Simulation summary

Task: estimate the r2SCAN+D3(BJ) result for C10H8BI2N2 (space group #2).
Answer: VRH shear modulus G 4.19 GPa, Young's modulus E in the Hill approximation 11.03 GPa and VRH Poisson's ratio 0.315

Q: What does DFT (PBEsol) give for MgS3Se2Zn4 (space group #160)?
A: The VRH shear modulus G is 27.70 GPa, the Young's modulus E in the Hill approximation is 73.17 GPa, the elastic constant C11 is 113.0 GPa, the elastic constant C12 is 48.67 GPa and the elastic constant C13 is 41.65 GPa.

Q: What does SevenNet-0 (machine-learned potential) give for GaLiY (space group #12) (remark: doubtful: it relaxed to a cell whose proportions differ from the given one's by over 8%)?
A: The VRH shear modulus G is 16.21 GPa, the Young's modulus E in the Hill approximation is 44.00 GPa, the VRH Poisson's ratio is 0.357, the polycrystalline P-wave velocity is 4.082 km s⁻¹, the aggregate shear-wave velocity VS is 1.923 km s⁻¹ and the Debye temperature from elastic constants is 233.9 K.

Task: estimate the r2SCAN meta-GGA result for Mo6TaZr (space group #38).
Answer: VRH shear modulus G 87.84 GPa, Young's modulus E in the Hill approximation 234.1 GPa, VRH Poisson's ratio 0.332, polycrystalline P-wave velocity 5.721 km s⁻¹, aggregate shear-wave velocity VS 2.867 km s⁻¹ and Debye temperature from elastic constants 376.3 K

Q: What does rev-vdW-DF2 give for GaS (space group #164)?
A: The VRH shear modulus G is 20.97 GPa, the Young's modulus E in the Hill approximation is 51.92 GPa, the elastic constant C11 is 110.0 GPa, the elastic constant C12 is 27.21 GPa and the elastic constant C13 is 11.94 GPa.

Q: What does DFT (PBEsol) give for Hg2Zn3S2Se3 (space group Imm2)?
A: The VRH shear modulus G is 21.47 GPa, the Young's modulus E in the Hill approximation is 57.90 GPa, the VRH Poisson's ratio is 0.348, the polycrystalline P-wave velocity is 3.802 km s⁻¹, the aggregate shear-wave velocity VS is 1.836 km s⁻¹ and the Debye temperature from elastic constants is 214.7 K.

Q: What does SevenNet-l3i5 (machine-learned potential) give for Hf5Mo4Fe (space group P4/mmm)?
A: The VRH shear modulus G is 23.85 GPa, the Young's modulus E in the Hill approximation is 68.41 GPa, the elastic constant C11 is 230.9 GPa, the elastic constant C12 is 144.1 GPa, the elastic constant C13 is 148.6 GPa and the elastic constant C33 is 217.6 GPa.

Task: estimate the DFT (PBEsol) result for AlAu2InTi2 (space group #115).
Answer: VRH shear modulus G 52.64 GPa, Young's modulus E in the Hill approximation 138.5 GPa, elastic constant C11 203.8 GPa, elastic constant C12 71.87 GPa and elastic constant C13 99.07 GPa

Task: estimate the PET-OMat-S (machine-learned potential) result for Ta4W5 (space group C2/m).
Answer: VRH shear modulus G 85.49 GPa, Young's modulus E in the Hill approximation 229.5 GPa, VRH Poisson's ratio 0.343, polycrystalline P-wave velocity 4.473 km s⁻¹, aggregate shear-wave velocity VS 2.189 km s⁻¹ and Debye temperature from elastic constants 284.7 K

Task: estimate the DFT (PBEsol) result for Ag3HSe (space group #221).
Answer: VRH shear modulus G 17.28 GPa, Young's modulus E in the Hill approximation 49.01 GPa, elastic constant C11 117.5 GPa, elastic constant C12 91.41 GPa, elastic constant C44 20.83 GPa and VRH Poisson's ratio 0.418

Q: What does PET-OMat-S (machine-learned potential) give for ZrCr2AlC2 (space group P63/mmc)?
A: The VRH shear modulus G is 104.2 GPa, the Young's modulus E in the Hill approximation is 251.9 GPa, the elastic constant C11 is 287.3 GPa, the elastic constant C12 is 94.52 GPa, the elastic constant C13 is 73.53 GPa and the elastic constant C33 is 243.5 GPa.

Q: What does DFT (PBEsol) give for Sr4ZnCdSn4O2S12 (space group P-4) (on the lattice of Sr4ZnCdGe4O2S12)?
A: The VRH shear modulus G is 19.33 GPa, the Young's modulus E in the Hill approximation is 52.40 GPa, the elastic constant C11 is 86.16 GPa, the elastic constant C12 is 52.81 GPa and the elastic constant C13 is 40.82 GPa.

Q: What does SevenNet-0 (machine-learned potential) give for P2Sn (space group #205)?
A: The VRH shear modulus G is 20.08 GPa, the Young's modulus E in the Hill approximation is 53.47 GPa, the elastic constant C11 is 79.10 GPa, the elastic constant C12 is 39.67 GPa, the elastic constant C44 is 20.33 GPa and the VRH Poisson's ratio is 0.331.

Q: What does PET-OMat-S (machine-learned potential) give for CoFePt4 (space group #11)?
A: The VRH shear modulus G is 77.61 GPa, the Young's modulus E in the Hill approximation is 190.4 GPa, the VRH Poisson's ratio is 0.227, the polycrystalline P-wave velocity is 3.580 km s⁻¹, the aggregate shear-wave velocity VS is 2.129 km s⁻¹ and the Debye temperature from elastic constants is 288.0 K.

Q: What does EAM (force field) give for Al3Co5 (space group #156) (remark: doubtful: it relaxed to a cell whose proportions differ from the given one's by over 8%)?
A: The VRH shear modulus G is 39.57 GPa, the Young's modulus E in the Hill approximation is 105.6 GPa, the elastic constant C11 is 158.6 GPa, the elastic constant C12 is 89.93 GPa, the elastic constant C13 is 69.08 GPa and the elastic constant C33 is 179.1 GPa.

Q: What does MACE-MPA-0 (machine-learned potential) give for NSnZr3 (space group #63)?
A: The VRH shear modulus G is 62.26 GPa, the Young's modulus E in the Hill approximation is 163.1 GPa, the VRH Poisson's ratio is 0.310, the polycrystalline P-wave velocity is 5.529 km s⁻¹, the aggregate shear-wave velocity VS is 2.904 km s⁻¹ and the Debye temperature from elastic constants is 367.0 K.

Task: estimate the MACE-MPA-0 (machine-learned potential) result for quaternary Heusler CoMnRhSn (space group #216).
Answer: VRH shear modulus G 54.50 GPa, Young's modulus E in the Hill approximation 148.1 GPa, elastic constant C11 202.1 GPa, elastic constant C12 159.9 GPa, elastic constant C44 100.6 GPa and VRH Poisson's ratio 0.358

Q: What does r2SCAN meta-GGA give for cotunnite-type CdF2?
A: The VRH shear modulus G is 30.37 GPa, the Young's modulus E in the Hill approximation is 82.73 GPa, the VRH Poisson's ratio is 0.362, the polycrystalline P-wave velocity is 4.512 km s⁻¹, the aggregate shear-wave velocity VS is 2.098 km s⁻¹ and the Debye temperature from elastic constants is 306.7 K.
When CdF2 (fluorite, Fm-3m) is measured, the shear modulus is 33.01 GPa (295 K, Hill average of single-crystal constants, ultrasonic pulse), the Poisson's ratio is 0.36 (295 K, Hill average of single-crystal constants, ultrasonic pulse), the longitudinal speed of sound is 4.838 km/s (295 K, Hill average of single-crystal constants, ultrasonic pulse), the transverse speed of sound is 2.26 km/s (295 K, Hill average of single-crystal constants, ultrasonic pulse) and the Debye temperature is 321.9 K (295 K, from elastic constants, Hill average of single-crystal constants, ultrasonic pulse).

Task: estimate the DFT (PBEsol) result for Mg2GeO4 (space group C2/m).
Answer: VRH shear modulus G 69.55 GPa, Young's modulus E in the Hill approximation 180.4 GPa, median optical transition energy 9.984 eV, VRH Poisson's ratio 0.297 and polycrystalline P-wave velocity 7.378 km s⁻¹
In the lab, Mg2GeO4 (olivine structure, Pnma) shows a longitudinal speed of sound of 7.31 km/s (polycrystal, bulk density 4.038 g/cm3). In the lab, Mg2GeO4 (spinel, Fd-3m) shows a shear modulus of 110 GPa (single crystal, 298 K).

Q: What does Stillinger-Weber (force field) give for Cd3Hg3SSe5 (space group #156)?
A: The VRH shear modulus G is 25.52 GPa, the Young's modulus E in the Hill approximation is 66.26 GPa, the elastic constant C11 is 91.34 GPa, the elastic constant C12 is 38.86 GPa, the elastic constant C13 is 34.56 GPa and the elastic constant C33 is 94.21 GPa.

Q: What does SevenNet-l3i5+D3(BJ) (machine-learned potential) give for NbO4Rb3 (space group #121)?
A: The VRH shear modulus G is 7.01 GPa, the Young's modulus E in the Hill approximation is 19.70 GPa, the elastic constant C11 is 46.39 GPa, the elastic constant C12 is 30.47 GPa, the elastic constant C13 is 30.45 GPa and the elastic constant C33 is 37.51 GPa.

Task: estimate the PET-OMAD-S (machine-learned potential) result for CdSnTi6 (space group #25).
Answer: VRH shear modulus G 40.25 GPa, Young's modulus E in the Hill approximation 107.7 GPa, VRH Poisson's ratio 0.338, polycrystalline P-wave velocity 5.146 km s⁻¹, aggregate shear-wave velocity VS 2.544 km s⁻¹ and Debye temperature from elastic constants 328.8 K

Task: estimate the rVV10 result for C8H6O2 (space group #14).
Answer: VRH shear modulus G 4.73 GPa, Young's modulus E in the Hill approximation 12.35 GPa and VRH Poisson's ratio 0.305

Q: What does PET-OMat-S+D3(BJ) (machine-learned potential) give for As4Se5 (space group #11)?
A: The VRH shear modulus G is 8.98 GPa, the Young's modulus E in the Hill approximation is 22.47 GPa and the VRH Poisson's ratio is 0.251.